Ti2CuAl in P4/mmm / r²SCAN / 3d-projected local density of states at the Fermi level per eV per titanium atom 0.75 / 3d-projected local density of states at the Fermi level per eV per copper atom 0.14 / 3p-projected local density of states at the Fermi level per eV per aluminum atom 0.26
Nb6RhSn intermetallic in Pm-3, cubic / r²SCAN / volume-normalized absorption cross section of a small nanosphere in water (400–700 nm) 11 μm²/μm³ / volume-normalized absorption cross section of a small nanosphere in water (700–1350 nm) 2.5 μm²/μm³
KMo5O13 (potassium molybdenum oxide) in P2_1, monoclinic / r²SCAN+U shifted to the HSE06 gap / 589 nm refractive index for polarization 16° off the c-axis 2.39 / 589 nm refractive index along an indicatrix axis inclined at 33° to a 2.64 / refractive index along the b axis at 589 nm 2.67
Cs4MnCl6 (cesium manganese chloride) in Cc, monoclinic / r²SCAN+U+rVV10 / shortest Mn–Cl distance 2.34 Å / shortest Cs–Cl distance 3.35 Å
HfZr5C4 (hafnium zirconium carbide) in C2/m, monoclinic / r²SCAN / intraband plasma frequency 2.33 eV / RMS Fermi velocity 2.92 ×10⁵ m/s / product of resistivity and mean free path 30.1 ×10⁻¹⁶ Ω m² / ħω_p,min 1.66 eV / maximum plasma frequency 3.12 eV / ρλ along the most favorable axis 18.3 ×10⁻¹⁶ Ω m²
RbKSr2Bi2 in P4mm / r²SCAN+rVV10 shifted to the HSE06 gap / refractive index at 589 nm (E ⊥ c) 3.25 / refractive index along the c axis at 589 nm 3.31
double perovskite K2NaGaF6 / r²SCAN + SOC / SO split-off energy 0.032 eV / valence-band spin splitting 0.00 meV / spin-splitting parameter α of the valence band 0.00 eV Å / magnitude of the conduction-band spin splitting 0.00 meV / conduction-band spin-splitting constant α 0.00 eV Å
orthorhombic yttrium cobaltite / HSE06 / theoretical direct gap Eg^dir 3.18 eV / theoretical band gap in the presence of spin-orbit coupling 3.17 eV
half-Heusler HfIrBi / r²SCAN / 5d-projected local density of states at the Fermi level per eV per hafnium atom 0.012 / 5d-projected local density of states at the Fermi level per eV per iridium atom 0.00 / 6s-projected local density of states at the Fermi level per eV per bismuth atom 0.00 / 6p-projected local density of states at the Fermi level per eV per bismuth atom 0.002
Ni4In2N (nickel indium nitride) in I4/mmm, tetragonal / r²SCAN / cell volume per atom 13 Å^3/atom
Hf2Ir5Ge (hafnium iridium germanide) in Pbam, orthorhombic / r²SCAN / density of states at the Fermi energy 0.32 per eV per atom
HfNi2Cu intermetallic in Pmmn, orthorhombic / r²SCAN / interband contribution to ε2 at 3 eV 16 / interband contribution to ε2 at 5 eV 12